## CuAlTe2 in I-42d
r²SCAN results
unit-cell parameter a: 6.042 angstrom
c-axis length: 12.01 angstrom
theoretical density: 5.239 g cm⁻³
avg. NN distance r_NN: 2.597 angstrom
average distance from Al to its 4 nearest neighbors: 2.640 angstrom
experimental value: a = 5.96, c = 11.77 Å (chalcopyrite, 298 K), density 5.5 g/cm³ (chalcopyrite)

## Ca2La4CoNi3 in Cm, -2% biaxial strain in the (001) plane
r²SCAN results
unit-cell parameter a: 7.962 angstrom
b-axis lattice constant: 7.595 angstrom
c-axis length: 8.887 angstrom
theoretical density: 5.521 g cm⁻³
avg. NN distance r_NN: 2.845 angstrom
shortest center-to-vertex distance in the Ca coordination polyhedron: 3.399 angstrom

## ZrTiTe4 in C2/m, +1.2% uniaxial strain along [100]
rVV10 results
unit-cell parameter a: 15.15 angstrom
b-axis lattice constant: 3.914 angstrom
c-axis length: 6.812 angstrom
theoretical density: 6.003 g cm⁻³
avg. NN distance r_NN: 2.847 angstrom
shortest center-to-vertex distance in the Zr coordination polyhedron: 2.913 angstrom

## BeLiAs in #129
PBEsol results
unit-cell parameter a: 3.717 angstrom
c-axis length: 6.152 angstrom
theoretical density: 3.550 g cm⁻³
avg. NN distance r_NN: 2.425 angstrom
shortest center-to-vertex distance in the As coordination polyhedron: 2.319 angstrom
longest As bond length in the first coordination shell: 2.319 angstrom
experimental value: a = 3.749, c = 6.219 Å (ZrSiS type, single crystal, X-ray diffraction), density 3.41 g/cm³ (ZrSiS type, single crystal)

## Sc6O in #162, -3% strain applied along the [0001] axis
r²SCAN results
unit-cell parameter a: 5.740 angstrom
c-axis length: 5.061 angstrom
theoretical density: 3.286 g cm⁻³
avg. NN distance r_NN: 2.232 angstrom
shortest center-to-vertex distance in the O coordination polyhedron: 2.232 angstrom
longest O bond length in the first coordination shell: 2.232 angstrom

## Ag5Pd in #65, +1.6% (100) biaxial strain
r²SCAN results
unit-cell parameter a: 4.007 angstrom
b-axis lattice constant: 12.30 angstrom
c-axis length: 4.130 angstrom
theoretical density: 10.53 g cm⁻³
avg. NN distance r_NN: 2.852 angstrom
shortest center-to-vertex distance in the Pd coordination polyhedron: 2.854 angstrom

## CdRb2F4 in #139, +1.6% (001) biaxial strain
r²SCAN results
unit-cell parameter a: 4.481 angstrom
c-axis length: 13.76 angstrom
theoretical density: 4.321 g cm⁻³
avg. NN distance r_NN: 2.355 angstrom
shortest center-to-vertex distance in the Cd coordination polyhedron: 2.191 angstrom
longest Cd bond length in the first coordination shell: 2.240 angstrom
experimental value: unstrained CdRb2F4 (K2NiF4 type, I4/mmm): a = 4.414, c = 13.98 Å

## K2TeBr4I2 in #87, -3% (001) biaxial strain
r²SCAN results
unit-cell parameter a: 7.408 angstrom
c-axis length: 11.82 angstrom
theoretical density: 3.991 g cm⁻³
avg. NN distance r_NN: 2.950 angstrom
shortest center-to-vertex distance in the Br coordination polyhedron: 2.715 angstrom
longest Br bond length in the first coordination shell: 2.715 angstrom

## α-Ta2C in #164
r²SCAN results
unit-cell parameter a: 3.112 angstrom
c-axis length: 4.941 angstrom
theoretical density: 14.99 g cm⁻³
avg. NN distance r_NN: 2.189 angstrom
average distance from Ta to its 3 nearest neighbors: 2.189 angstrom
experimental value: a = 3.104, c = 4.939 Å (anti-CdI2 type, neutron powder diffraction), density 15 g/cm³

## LiYCl4 in C2/m, +1% uniaxial strain along [010]
HSE06+D3 results
unit-cell parameter a: 13.67 angstrom
b-axis lattice constant: 3.951 angstrom
c-axis length: 6.580 angstrom
theoretical density: 2.537 g cm⁻³
avg. NN distance r_NN: 2.612 angstrom
shortest center-to-vertex distance in the Li coordination polyhedron: 2.612 angstrom

## ordered ScP0.25As0.75 in #65
r²SCAN results
unit-cell parameter a: 7.691 angstrom
b-axis lattice constant: 10.88 angstrom
c-axis length: 3.841 angstrom
theoretical density: 4.503 g cm⁻³
avg. NN distance r_NN: 2.704 angstrom
shortest center-to-vertex distance in the As coordination polyhedron: 2.718 angstrom

## Sb4S5 in #4, at 3 gigapascals
r²SCAN+D3(BJ) results
unit-cell parameter a: 6.621 angstrom
b-axis lattice constant: 11.51 angstrom
c-axis length: 6.532 angstrom
theoretical density: 4.749 g cm⁻³
avg. NN distance r_NN: 2.436 angstrom
shortest center-to-vertex distance in the Sb coordination polyhedron: 2.418 angstrom

## Pb3Sn3Si2 in #156, +0.5% (0001) biaxial strain
r²SCAN results
unit-cell parameter a: 4.544 angstrom
c-axis length: 14.99 angstrom
theoretical density: 6.404 g cm⁻³
avg. NN distance r_NN: 2.712 angstrom
shortest center-to-vertex distance in the Si coordination polyhedron: 2.388 angstrom
longest Si bond length in the first coordination shell: 2.388 angstrom

## C2F6O3 in #2, at 1.5 gigapascals
r²SCAN+D3(BJ) results
unit-cell parameter a: 4.576 angstrom
b-axis lattice constant: 7.127 angstrom
c-axis length: 7.538 angstrom
theoretical density: 2.574 g cm⁻³
avg. NN distance r_NN: 1.344 angstrom
shortest center-to-vertex distance in the O coordination polyhedron: 1.387 angstrom

## AlB2-type MnB2 in P6/mmm
r²SCAN results
unit-cell parameter a: 3.005 angstrom
c-axis length: 3.020 angstrom
theoretical density: 5.381 g cm⁻³
avg. NN distance r_NN: 1.923 angstrom
experimental value: a = 3.008 Å (C32), density 5.3 g/cm³

## In4GeSb2Te in #121
r²SCAN results
unit-cell parameter a: 6.478 angstrom
c-axis length: 12.96 angstrom
theoretical density: 5.511 g cm⁻³
avg. NN distance r_NN: 2.718 angstrom